Simulation summary

At the DFT-r2SCAN level, GdTaC2 in R-3m shows an average volume per atom of 13 Å^3/atom. At the DFT-r2SCAN level, Ag5Zn2Sn in I4/mmm shows a computed band gap including spin-orbit coupling of 0.00 eV.